Calculated properties

[r²SCAN] orthorhombic LiYTiO₄ [Pbcm, no. 57]: ρ_calc = 4.33 g/cm3, formation energy with respect to competing phases = 35 meV atom⁻¹, cohesive energy per atom = 6.44 eV atom⁻¹
[GGA-PBEsol] tetragonal Ra₂AgO₄ [I4/mmm, no. 139]: ρ_calc = 8.88 g/cm3, density of states at the Fermi level = 0.26 per eV per atom
[r²SCAN+rVV10] orthorhombic CoMnS₂ [Pmc2₁, no. 26]: ρ_calc = 3.82 g/cm3, formation energy with respect to competing phases = 26 meV atom⁻¹, cohesive energy per atom = 4.42 eV atom⁻¹
[GGA-PBE] monoclinic Cu₂Ta₃S₆ [Cm, no. 8]: ρ_calc = 7.37 g/cm3, formation energy with respect to competing phases = 9 meV atom⁻¹, cohesive energy per atom = 5.43 eV atom⁻¹, density of states at the Fermi level = 0.28 per eV per atom
[r²SCAN] cubic Ba₂LaTaO₆ [Fm3̄m, no. 225]: ρ_calc = 6.97 g/cm3, formation energy with respect to competing phases = 24 meV atom⁻¹, cohesive energy per atom = 6.65 eV atom⁻¹
[r²SCAN+U] Cs2CoO3 [P21/m]: ρ_calc = 4.31 g/cm3, formation energy with respect to competing phases = 25 meV atom⁻¹
[GGA-PBE] CaTiN2 [P21/c]: ρ_calc = 3.06 g/cm3, formation energy with respect to competing phases = 55 meV atom⁻¹, cohesive energy per atom = 5.78 eV atom⁻¹
[r²SCAN+U] monoclinic Na₅Cr₃O₈ [C2, no. 5]: ρ_calc = 4.00 g/cm3, formation energy with respect to competing phases = 97 meV atom⁻¹
[r²SCAN+rVV10] RbOH·4H2O [Cmm2]: ρ_calc = 2.40 g/cm3, formation energy with respect to competing phases = 31 meV atom⁻¹, cohesive energy per atom = 3.56 eV atom⁻¹
[r²SCAN] TiPdBe2 [P63/mmc]: ρ_calc = 5.95 g/cm3, formation energy with respect to competing phases = 130 meV atom⁻¹, cohesive energy per atom = 4.40 eV atom⁻¹, density of states at the Fermi level = 0.42 per eV per atom
[GGA-PBE] triclinic Ca₅I₂O₁₂ [P1, no. 1]: ρ_calc = 4.04 g/cm3, formation energy with respect to competing phases = -131 meV atom⁻¹, cohesive energy per atom = 4.47 eV atom⁻¹
[r²SCAN] monoclinic Sc₃NiCuSi [P2₁/m, no. 11], nonmagnetic calculation: ρ_calc = 4.49 g/cm3, cohesive energy per atom = 4.76 eV atom⁻¹, density of states at the Fermi level = 0.57 per eV per atom
[r²SCAN+U] orthorhombic CoOF [Pnma, no. 62], nonmagnetic calculation: ρ_calc = 5.50 g/cm3
[r²SCAN] orthorhombic Mn₃Co₆Ge₂As [Immm, no. 71]: ρ_calc = 8.84 g/cm3, formation energy with respect to competing phases = 9 meV atom⁻¹, cohesive energy per atom = 4.31 eV atom⁻¹, density of states at the Fermi level = 0.25 per eV per atom
[r²SCAN] rhombohedral InVMoO₇ [R3m, no. 160]: ρ_calc = 2.94 g/cm3, formation energy with respect to competing phases = 24 meV atom⁻¹, cohesive energy per atom = 5.43 eV atom⁻¹
[r²SCAN] hexagonal SrRh₆As₄ [P6̄m2, no. 187]: ρ_calc = 9.58 g/cm3, formation energy with respect to competing phases = 16 meV atom⁻¹, cohesive energy per atom = 4.84 eV atom⁻¹, density of states at the Fermi level = 0.48 per eV per atom
[r²SCAN] monoclinic SrCo₂AlO₆ [C2/m, no. 12]: ρ_calc = 4.59 g/cm3, formation energy with respect to competing phases = 21 meV atom⁻¹, cohesive energy per atom = 5.38 eV atom⁻¹
[r²SCAN] monoclinic Cr₃O₄(OH)₂ [C2/m, no. 12]: ρ_calc = 4.53 g/cm3, formation energy with respect to competing phases = 0 meV atom⁻¹, cohesive energy per atom = 4.93 eV atom⁻¹, density of states at the Fermi level = 0.15 per eV per atom
[r²SCAN+U] orthorhombic BeMnTiO₄ [Imma, no. 74]: ρ_calc = 4.28 g/cm3, formation energy with respect to competing phases = 250 meV atom⁻¹
[r²SCAN+rVV10] orthorhombic NaMnC₄Sb [Cmcm, no. 63]: ρ_calc = 3.67 g/cm3, formation energy with respect to competing phases = 60 meV atom⁻¹, cohesive energy per atom = 5.61 eV atom⁻¹, density of states at the Fermi level = 0.11 per eV per atom
[GGA-PBE] cubic Zr₃O [Im3̄, no. 204]: ρ_calc = 6.41 g/cm3, formation energy with respect to competing phases = 226 meV atom⁻¹, cohesive energy per atom = 6.59 eV atom⁻¹, density of states at the Fermi level = 1.16 per eV per atom
[r²SCAN] GeSi2O6 [Cm]: ρ_calc = 2.19 g/cm3, formation energy with respect to competing phases = 49 meV atom⁻¹, cohesive energy per atom = 5.93 eV atom⁻¹
[r²SCAN] thortveitite-type Lu₂Si₂O₇: ρ_calc = 6.24 g/cm3, formation energy with respect to competing phases = -20 meV atom⁻¹, cohesive energy per atom = 6.93 eV atom⁻¹; vs expt.: density = 6.1 g/cm³ (type C (monoclinic), powder, X-ray density)
[r²SCAN+rVV10] tetragonal BaSi₂As₂ [P4₂mc, no. 105]: ρ_calc = 4.57 g/cm3, formation energy with respect to competing phases = 1 meV atom⁻¹, cohesive energy per atom = 4.26 eV atom⁻¹
[r²SCAN+U] rhombohedral MnF₃ [R3, no. 146]: ρ_calc = 3.38 g/cm3, formation energy with respect to competing phases = 114 meV atom⁻¹; vs expt.: MnF3 (triclinic, distorted rhombohedral, P-1): density = 3.66 g/cm³ (powder, X-ray diffraction)
[r²SCAN] orthorhombic LiSeCN [Pnma, no. 62]: ρ_calc = 2.77 g/cm3, formation energy with respect to competing phases = 224 meV atom⁻¹, cohesive energy per atom = 4.44 eV atom⁻¹
[r²SCAN] tetragonal Y₂CoIn₈ [P4/mmm, no. 123]: ρ_calc = 7.61 g/cm3, formation energy with respect to competing phases = -1 meV atom⁻¹, cohesive energy per atom = 3.31 eV atom⁻¹, density of states at the Fermi level = 0.39 per eV per atom
[r²SCAN] Mn2CoCuSb2 [I-42d]: ρ_calc = 7.54 g/cm3, formation energy with respect to competing phases = 5 meV atom⁻¹, cohesive energy per atom = 3.53 eV atom⁻¹, density of states at the Fermi level = 0.28 per eV per atom
[r²SCAN] rhombohedral Ca₂MnNi₃ [R3̄m, no. 166]: ρ_calc = 5.29 g/cm3, formation energy with respect to competing phases = 75 meV atom⁻¹, cohesive energy per atom = 3.66 eV atom⁻¹, density of states at the Fermi level = 0.45 per eV per atom
[r²SCAN+rVV10] monoclinic Sc₃CNF₂ [P2/m, no. 10]: ρ_calc = 3.78 g/cm3, formation energy with respect to competing phases = 31 meV atom⁻¹, cohesive energy per atom = 6.41 eV atom⁻¹
[r²SCAN+rVV10] 2H-AlP: ρ_calc = 2.35 g/cm3, formation energy with respect to competing phases = 5 meV atom⁻¹, cohesive energy per atom = 4.37 eV atom⁻¹; vs expt.: AlP (F-43m): density = 2.42 g/cm³, cohesive energy = 4.26 eV per atom (bulk 3D crystal)
[r²SCAN+rVV10] orthorhombic KSCN [Pbcm, no. 57]: ρ_calc = 2.00 g/cm3, formation energy with respect to competing phases = 30 meV atom⁻¹, cohesive energy per atom = 4.67 eV atom⁻¹; vs expt.: density = 1.886 g/cm³ (orthorhombic, 287 K)